Computed values

[RPA@r2SCAN] RbTlS (R3m): ΔH_f = -0.87 eV per atom
[Stillinger-Weber (force field)] Cd4SSe2Te (P-4m2), P = 2 GPa (remark: without LO-TO splitting): highest phonon wavenumber at q = 0 (without LO–TO splitting) = 375 1/cm
[LDA] Cu4MnSe4 (I-42m), P = 8 GPa: theoretical band-gap energy = 0.00 eV
[HSE06] NaInSnF6 (P312), (0001) plane strained biaxially by +0.5%: theoretical band-gap energy = 4.44 eV
[PBEsol] CuBSSe (I212121): softest optical mode frequency at q = 0 (negative if unstable) = 70.08 1/cm, average electronic part of the relative permittivity = 9.392, lattice thermal conductivity at 300 K, averaged over x, y and z = 7.074 W/(m·K), orientation-averaged phonon thermal conductivity at 300 K for isotopically pure material = 7.258 W/(m·K), polarization-averaged long-wavelength refractive index = 3.065
[HSE06] infinite-layer CaCuO2, -0.75% [110] uniaxial strain: theoretical band-gap energy = 0.00 eV [experiment: unstrained CaCuO2 (P4/mmm): band gap = 1.5 eV]
[WC] hexagonal moly disilicide, (10-10) plane strained biaxially by +2.4% (remark: doubtful: the gap is so narrow that the bands may be crossed or inverted): theoretical band-gap energy = 0.07 eV
[PBEsol] Cu2ZnCl4 (P-42m): elastic Debye temperature θ_D = 211.1 K